Simulation summary

Task: estimate the B2GP-PLYP-D3(BJ)//ωB97X-D3(BJ) result for gaseous MgI(NH2) (name: amidoiodomagnesium) (remark: not checked against measurements).
Answer: vertical ionization energy 8.98 eV, adiabatic ionization energy 8.77 eV, vertical electron affinity 0.19 eV, adiabatic electron affinity 0.75 eV and anion vertical detachment energy 1.46 eV

Task: estimate the rev-vdW-DF2 on r2SCAN+rVV10 geometries result for one manganese atom on an unsupported 1H-WS2 monolayer with two neighbouring columns of sulfur removed (remark: the same calculation in r2SCAN+rVV10 missed its lab check).
Answer: binding energy (at its deepest site, against the free atom, positive if bound) 3.21 eV, energy relative to the free atom (at the transition state for passing through) -1.13 eV, energy relative to an adatom on the pristine sheet (at its deepest site) -2.77 eV and energy relative to an adatom on the pristine sheet (at the transition state for passing through) -0.69 eV